{"compound": "lead osmium fluoride PbOsF₆", "space_group": "#148", "method": "r²SCAN", "largest local magnetic moment (spin contribution) [μB]": 1.207}
{"compound": "lanthanum manganese tungsten oxide LaMnWO₆", "space_group": "#9", "method": "r²SCAN", "largest local magnetic moment (spin contribution) [μB]": 3.730}
{"compound": "lithium cerium antimonide Li₃CeSb₂", "space_group": "#164", "system": "+3.6% shear strain between [11-20] and [1-100]", "method": "r²SCAN", "largest local magnetic moment (spin contribution) [μB]": 1.013, "median ħω of optical transitions [eV]": 2.871, "strain energy Es [meV per atom]": 3.694, "shearing stress [GPa]": 1.435}
{"compound": "MoCuO4", "space_group": "Cmmm", "method": "HSE12s", "largest local magnetic moment (spin contribution) [μB]": 0.806}